Simulation summary

compound  symmetry  system  theory  remark  ¹⁷⁷Hf isotropic hyperfine parameter a_iso [MHz]  axial part (A∥ − A_iso)/2 of the ¹⁷⁷Hf hyperfine tensor [MHz]
o-HfO2  Pca21  complex of substitutional Ti on the Hf site and a H interstitial, charge -2, spin 1/2, about C1 symmetry, nucleus: Hf with 7 O at 2.02 to 2.30 Å, 3.72 Å from the atom with the most spin  hybrid DFT (HSE06)  hardly checked against measurements for such a metal; the electron may be partly the host's own; the isotropic part lacks core polarization  3.85  0.17
HfZrO4  Pc  complex of substitutional C on the O site and substitutional Mg on the Hf site, polar orthorhombic phase, Hf and Zr in alternate (001) planes, charge +1, spin 1/2, on the O site with 2 Hf and 1 Zr at a mean 2.11 Å, about C1 symmetry, nucleus: Hf with 6 O at 2.10 to 2.27 Å and 1 C at 2.26 Å, 2.26 Å from the atom with the most spin  DD-PBE0 on HSE06 geometries  this charge is never the stable one; the isotropic part lacks core polarization  -10.3  4.20